LDA run on zincblende GaN finished: E − EWZ = 7.10 meV atom⁻¹
HSE06 run on B1 BeS (remark: doubtful: it includes the strain energy of another functional's geometry) finished: E − EWZ = 597.2 meV atom⁻¹